First-principles data

Crystal	Symmetry	System	Method	Remark	Result
amorphous ternary oxide containing gallium and zinc in a mole ratio of 2 to 1	-	O atom (of a hydroxyl; neighbours Ga at 1.90 Å (which has 4 O), Zn at 2.11 Å (5 O), Zn at 2.14 Å (5 O); H at 1.000 Å; 1.0 Å from the defect) at interstitial H (charge +1; as a hydroxyl; nearest metals Ga at 2.3 Å, Zn at 2.4 Å, Ga at 2.5 Å, Ga at 2.5 Å and Zn at 2.6 Å), broadened by 1 eV, energy scale aligned to the experimental peak of ZnO	r2SCAN with half a core hole	such values missed their lab check; a learned potential made the glass	onset of the O K-edge absorption (where the cross-section reaches 0.25 Mb) 534.33 eV; centroid of the O K-edge absorption (over 528 to 548 eV) 540.57 eV; peak energy of the O K-edge absorption (1st of 2 peaks) 537.7 eV; peak energy of the O K-edge absorption (2nd of 2 peaks) 541.2 eV
m-HfO₂	-	titanium atom occupying a hafnium lattice site adjacent to a lutetium atom occupying a hafnium lattice site, charge +1, spin 1, about C1 symmetry, nucleus: O with 2 Hf at 2.13 to 2.21 Å and 1 Lu at 2.30 Å, 5.09 Å from the atom with the most spin	DD-PBE0 on HSE06 geometries	-	isotropic ¹⁷O hyperfine coupling a -21.3 MHz; axial ¹⁷O hyperfine coupling b (A∥ = a + 2b) -58.3 MHz; quadrupole coupling eQVzz/h of ¹⁷O -13.7 MHz; net spin on the atom (in its Voronoi cell) 0.780 electrons
4H-SiC	P6₃mc, no. 186	magnesium atom occupying a silicon lattice site adjacent to a beryllium atom occupying a silicon lattice site, 4H polytype, charge 0, spin 1, on the hexagonal site of Si and the hexagonal site of Si, about C1 symmetry, nucleus: C with 1 Be at 1.79 Å, 2 Si at 1.85 to 1.86 Å and 1 Mg at 2.14 Å, 3.58 Å from the atom with the most spin	r2SCAN on HSE06 geometries	may be spin-contaminated; in a test radical the isotropic part was over 25% off the all-electron value	isotropic ¹³C hyperfine coupling a 20.2 MHz; axial ¹³C hyperfine coupling b (A∥ = a + 2b) 13.5 MHz
Zr₂Al₂O₇ (amorphous)	-	one Ne atom, static structure, most stable location in one simulation box, center-to-nearest-atom distance in undisturbed glass: 2.55 Å, shortest contact: Ne···O 2.61 Å	r2SCAN+rVV10	a learned potential made the glass	harmonic wavenumber of the guest with the glass held still (highest mode) 220 cm-1; harmonic wavenumber of the guest with the glass held still (2nd highest mode) 200 cm-1; harmonic wavenumber of the guest with the glass held still (3rd highest mode) 150 cm-1
HfSiO4	I41/amd	N on O's site next to Y on Hf's site, in its lowest form at each charge	r2SCAN meta-GGA	the pair may not be bound; not checked against measurements	transition level above valence band (0/-1) 1.24 eV; pressure coefficient of the transition level's height above the valence band (0/-1) 2 meV/GPa; pressure coefficient of the transition level's depth below the conduction band (0/-1) 22 meV/GPa
WC	P-6m2, no. 187	isostructural with WC, stretched biaxially to equal strains in the (10-10) plane, thickness free to change	DFT (PBEsol)	-	mean in-plane true stress (at 0.8% biaxial strain) 7.12 GPa; mean in-plane true stress (at 2% biaxial strain) 17.1 GPa; mean in-plane true stress (at 4% biaxial strain) 31.6 GPa; mean in-plane true stress (at 6% biaxial strain) 43.7 GPa; mean in-plane true stress (at 8% biaxial strain) 53.5 GPa; mean in-plane true stress (at 10% biaxial strain) 60.9 GPa
zinc-blende InP	F-43m	Ta on In's site, net spin 0 μB at charge +2 and 1 μB at charge +1	DD-r2SCAN	-	transition level above valence band (+2/+1) 0.57 eV; transition level below conduction band (+2/+1) 0.90 eV
Y_Hf at the 180° domain wall on (010) in polar orthorhombic HfO₂ (space group Pca2_1)	-	tetragonal pattern retained, polar layers in registry, +1% biaxial strain perpendicular to the polar axis, charge state -1, defect at fractional (0, 0, 0) of the non-polar parent, 53 Å² of wall area per defect	r2SCAN+rVV10	not checked against measurements; uncorrected for its images' field, which can attract the wall	binding energy to the wall (positive if they attract) 0.017 eV; size of its energy difference between the two domains 0.000 eV
Ge dangling bond (backed by three Ge) with added F near the interface of GeO2 on Ge(001) (model 2)	-	2.3 Å deep in Ge, measured from interface 1	HSE06 hybrid DFT	one site in one model; the site was built around H, so may be tight; a lower structure may be missing; not checked against measurements	binding energy (positive if bound) relative to a free F atom (charge 0 before and after) 4.66 eV; binding energy (positive if bound) relative to a free F atom (Fermi level at the VBM of Ge) 4.64 eV; binding energy (positive if bound) relative to a free F atom (Fermi level at mid-gap of Ge) 4.31 eV; binding energy (positive if bound) relative to a free F atom (Fermi level at the CBM of Ge) 3.97 eV
gas-phase dissociation Mg(NH2)(NHtBu) → Mg(NHtBu) + NH2	-	-	r2SCAN-D4//ωB97X-D3(BJ)	not checked against measurements	bond dissociation energy at 0 K 3.36 eV
unsupported (001) nanosheet comprising 6 cationic layers of m-Hf₀.₅Zr₀.₅O₂ (P21/c)	-	2×1 lateral cell, Hf and Zr alternating plane by plane, bare surfaces, 1 Be on Hf sites and 1 O vacancy per 53 Å² cell, dopants at the outermost cation layer, face with the lower vacuum level before doping	one-shot HSE06 on r2SCAN+rVV10 orbitals and geometries	not checked against measurements	solution energy (taking up wurtzite BeO and giving off monoclinic HfO2) 0.567 eV per Be
corundum (Al₂O₃)	-	zinc atom occupying an aluminum lattice site adjacent to a hafnium atom occupying an aluminum lattice site, lowest formation energy configuration for each q	DD-r2SCAN	the supercell may bias an open shell's anisotropy; not checked against measurements	slope of the formation energy with tensile biaxial strain in the (001) plane (charge +1, Fermi level at the valence band top) -366 meV/%; slope of the formation energy with tensile strain under uniaxial stress along [100] (charge +1, Fermi level at the valence band top, minimum over orientations) -150 meV/%; slope of the formation energy with tensile strain under uniaxial stress along [100] (charge +1, Fermi level at the valence band top, maximum over orientations) -98 meV/%
Ge-terminated Si(001)-2×1, otherwise clean	-	reaction AsH* → As* + H* (decomposition of an adsorbed fragment; the group's H moves to a surface Ge atom that is two bonds from its site) bridging the two atoms of one dimer (Ge and Ge), 2.36 nm² supercell	transition-state theory on r2SCAN+rVV10	this method missed its lab check on barriers; the path was followed in a higher electronic state	log10 of the rate constant of crossing the barrier in s⁻¹ (400 °C) 6.1; log10 of the rate constant of crossing the barrier in s⁻¹ (600 °C) 7.7; log10 of the rate constant of crossing the barrier in s⁻¹ (800 °C) 8.8; log10 of the rate constant of crossing the barrier in s⁻¹ (1000 °C) 9.5
amorphous In-Ga-Zn-O (In:Ga:Zn = 2:1:1)	-	Ga atom (with a share of the trapped electrons; neighbours O at 1.84, 1.87 and 1.90 Å; nearest metal In at 2.65 Å; 1.56 Å from the defect) at an O vacancy with one H 2.6 Å away (charge -1; as H on metal; the missing O was bonded to 1 In, 1 Ga and 2 Zn; the metals nearest to the vacant site are Ga at 1.6 Å, In at 1.7 Å, Zn at 2.2 Å, Zn at 2.3 Å and Zn at 3.6 Å)	LAK on r2SCAN geometries	such values missed their lab check; a learned potential made the glass; metals trap two of the electrons, and in HSE06 such forms are almost never as stable as charge +1	quadrupole coupling C_Q of ⁷¹Ga 15.6 MHz; field-gradient asymmetry η 0.80
MgZnO2	Pmc21	Pb on Zn's site, an ordered alloy	r2SCAN with HSE06 band edges	spin-orbit coupling matters here, and is left out; the host's gap may be too narrow	transition level above valence band (+1/0) 2.06 eV; transition level below conduction band (+1/0) 1.81 eV
HI adsorbed on Ru(0001) precovered with 2.5 acac per nm²	-	1.59 nm² cell, acac: acetylacetonate	rev-vdW-DF2	an adsorbed state may be short-lived; only a state on top of the layer, and a chemisorbed one may have been missed	net Bader charge on the adsorbate -0.02 e; work function change on adsorption 0.38 eV; highest harmonic wavenumber of the adsorbate 1664 cm-1